Calculated properties

[WC] Mg2HfGeO6 [R3] (remark: doubtful): hole mass (harmonic mean over directions) = 1.633 m_e
[HISS] Ca2Pd3Sb2 [C2/m], (1 0 0) surface plane, 5.0-Å-thick slab: work function = 3.7 eV
[r²SCAN] Co2PtTe6 [P-31m], (11-20) surface plane, 6.7-Å-thick slab: surface energy = 0.7 J/m2
[r²SCAN] YCoRuGe2 [I-4m2], As_{Ge} center, 10% As doping: density of states within about 0.4 eV of the Fermi level = 0.431 states/eV per atom
[HSE] L21 ThAu2In, (1 1 0) surface plane, 7.5-Å-thick slab (remark: doubtful): density of states within about 0.2 eV of the Fermi level = 0.515 states/eV per atom
[GGA-PBEsol] KScSe2 [P-3m1], (10-10) surface plane, 13.6-Å-thick slab: ionization energy = 4.9 eV
[HSE] MgIn7 [Fm-3m], Cd substituting for Mg, 1 in 4: substitution energy = 0.3 eV
[optPBE-vdW] Mn2VPO7 [Cm], Zn_{Mn} center, sublattice concentration 1/8: net spin moment of the cell = 35 μB, largest spin moment on one atom = 4.342 μB
[r²SCAN] Zr4RuAlC2 [P-6m2], Ge substituting for C, 1 in 8: lattice constant a = 3.336 Å, lattice constant c = 14.12 Å, mean distance from the doped site to its 6 nearest neighbours = 2.512 Å, change in volume per atom = 3.336 %
[HSE] Sc2SeS [P63/mmc], (11-20) surface, 3.7 Å film: work function = 3.7 eV
[HISS] Ba4Sr2AlGaO2 [I4/mmm]: bulk modulus = 37 GPa
[GGA-PBEsol] LiSb3O4Cl2 [Amm2]: volume = 16 Å³/atom
[DFT-LDA] MnI2O6 [P21], N_{O} center (site 6 of 6), 8.33% N doping (remark: not the ground state): theoretical widest gap near the Fermi level = 0.271 eV, theoretical gap between filled and empty levels = 0.270 eV
[RPA@r2SCAN] HfTiZr2O2 [Pm]: energy of mixing from HfZrO and TiZrO in the P3m1 structure = 2.370 meV/atom
[GGA-PBEsol] SrTe2 [C2/c]: theoretical band gap = 0.2 eV
[HSE] Ga3Al2N2P3 [Cm]: formation energy = -0.5 eV/atom
[HSEsol] Mg2Au4AgAl [R-3m]: density of states within about 0.2 eV of the Fermi level = 0.221 states/eV per atom
[vdW-DF-cx] ScSe [P63/mmc], (11-20) surface plane, 7.5-Å-thick slab: surface energy = 1.1 J/m2
[PBEsol+DMFT] CoFe3Ni8 [Fmmm]: largest lasting moment of a d shell in the paramagnet = 2.432 μB, largest instantaneous moment of a d shell = 2.695 μB
[DSH] La2YLuO6 [R3]: theoretical band gap = 6.5 eV
[WC] Y5N [R-3m], (11-20) surface plane, 3.5-Å-thick slab: density of states within about 0.2 eV of the Fermi level = 1.782 states/eV per atom
[GGA-PBEsol] CaRh2Al2 [P4/mbm], (1 0 0) surface plane, 3.7-Å-thick slab: work function = 4.3 eV
[TM] LaNi6Si4 [P-6m2], In_{Si} center (9-fold site), sublattice concentration 1/12 (remark: doubtful: it includes the strain energy of another functional's geometry): substitution energy = 2.1 eV
[optB86b-vdW] RbSr2TaO5 [Immm]: theoretical smallest direct gap = 3.568 eV
[r²SCAN] Ti5Sn3 [P63/mcm], Bi_{Sn} center, sublattice concentration 1/12: substitution energy = 0.6 eV
[GGA-PBEsol] Na3POS3 [Cmc21], Se_{S} center (5-fold site), 16.7% Se doping: theoretical widest gap near the Fermi level = 2.560 eV, theoretical gap between filled and empty levels = 2.560 eV
[PET-OMat-S (machine-learned potential)] SrPdGa4 [Cmcm]: bulk modulus = 54 GPa
[HSE] Zr3Au [P4/mmm] (remark: doubtful: it includes the strain energy of another functional's geometry): formation energy = -0.3 eV/atom
[HSE] HfTi2Ga2 [P4/mbm], (100) surface, 3.6 Å film: work function = 4.1 eV
[HSE] Sc2FeAg [P4/mmm], neutral Ag-on-Sc antisite, 32-atom cell, from the pure elements (remark: doubtful: it includes the strain energy of another functional's geometry): formation energy = 1.8 eV
[HSE] Cd4Hg3SeTe6 [P1], As_{Te} center (site 3 of 6), sublattice concentration 1/12: theoretical widest gap near the Fermi level = 0.603 eV, theoretical gap between filled and empty levels = 0.000 eV
[r2SCAN+D3(BJ)] ordered Cd0.6Hg0.4Te [Imm2], (1 0 0) surface plane, 6.9-Å-thick slab (remark: doubtful: it includes the strain energy of another functional's geometry): surface energy = 0.3 J/m2